At the LDA level, C$_{26}$H$_{12}$S$_8$ (P$\bar{1}$) (at 2 GPa) (remark: doubtful) shows an orientationally averaged effective hole mass (harmonic average) of 0.798 m₀.

At the HSE06+D3 level, the zinc bismuth sulfide ZnBi$_2$S$_4$ (P$\bar{3}$m1) shows a calculated lowest direct band-gap energy E$_{dir}$ of 1.247 eV.

According to MACE-MPA-0 (machine-learned potential), NiIn$_5$ intermetallic (I4/mcm) has a formation energy of 0.0 eV/atom.

According to PBEsol, Nb$_3$Al$_4$ intermetallic (Immm) has an average DOS within approximately ±0.2 eV of the Fermi level of 0.524 states/eV per atom.

According to r2SCAN, the barium iron cobalt carbide Ba$_6$FeCoC$_8$ (P$\bar{1}$) has a net magnetization of 0.1 μB per atom.

At the LAK level, 4H-ZnS (+1% uniaxial strain along [0001]) shows a calculated lowest direct band-gap energy E$_{dir}$ of 3.279 eV. Measurements on unstrained ZnS (4H, P63mc) find a band gap of 3.85 eV.

At the HSE06+D3(BJ) level, W$_3$VS$_3$Se$_5$ (P3m1) (remark: doubtful) shows a calculated E$_g$ of 0.5 eV.

At the PBEsol level, the yttrium titanium iron germanide Y$_2$TiFe$_3$Ge$_4$ (C222) shows a formation energy of -0.6 eV/atom.

According to HSE06, the calcium osmium bismuth oxide Ca$_2$OsBiO$_6$ (R$\bar{3}$) (remark: doubtful: it includes the strain energy of another functional's geometry) has a formation energy of -1.9 eV/atom.

At the optB88-vdW level, Ru$_2$V$_2$Ti$_2$ZrHf (P$\bar{4}$m2) shows an average DOS within approximately ±0.4 eV of the Fermi level of 1.058 states/eV per atom and a highest spin moment of any atom of 1.682 μ_B.

At the HSE06 level, Ta$_3$VRh$_2$ intermetallic (Fmm2) shows a calculated E$_g$ of 0.0 eV.

At the HSE06 level, In$_2$CoAu$_3$Sn$_3$ intermetallic (P3m1) (remark: not the ground state) shows a calculated E$_g$ of 0.0 eV.

At the PBEsol level, Pt2ZnGa2 (P-3m1) shows a unit-cell parameter a of 4.217 Å, a lattice constant c of 5.192 Å, a D$_{calc}$ of 12.35 g/cm^3 and a mean NN distance of 2.514 Å.

According to HSE06, Ba2MgBi2 (Cmc21) (-0.8% uniaxial strain along [010]) has a calculated E$_g$ of 0.9 eV.

According to r2SCAN, BiLa$_6$SbSe$_6$ (Cm) has an average nearest-neighbor distance at the 4-coordinate Se site of 2.996 Å.

At the r2SCAN level, delafossite AgInO$_2$ (remark: doubtful) shows an orientationally averaged effective hole mass (harmonic average) of 1.196 m₀.